HSEsol run on RuRh8, (100) film, ≈8-Å-thick layer, film plane {110} in the underlying cubic frame, outermost Rh exchanged for Co finished: spin polarization near the Fermi level = -19.48 %, largest single-site spin moment (m_max) = 2.464 Bohr magnetons